{"compound": "Ca5 Mg3", "space_group": "P4/mmm", "method": "r2SCAN", "bulk modulus [GPa]": 24}
{"compound": "Ba1 Ca4 Zn1", "space_group": "P4/mmm", "method": "r2SCAN", "plasma frequency [eV]": 2.94, "rms Fermi velocity [×10⁵ m/s]": 4.32, "resistivity times mean free path [×10⁻¹⁶ Ω m²]": 28.4, "lowest plasma frequency [eV]": 1.79, "highest plasma frequency [eV]": 3.37, "resistivity times mean free path along best axis [×10⁻¹⁶ Ω m²]": 22.2}
{"compound": "Tl2AgNbS4", "space_group": "Fddd", "method": "r2SCAN+rVV10", "energy above hull [meV/atom]": 11, "cohesive energy [eV/atom]": 4.06, "density [g/cm³]": 5.77, "formation energy with spin-orbit coupling [eV/atom]": -0.653}
{"compound": "Bi1 Hf1 Mg2 O6", "space_group": "R3", "method": "r2SCAN", "formation energy [eV/atom]": -2.58}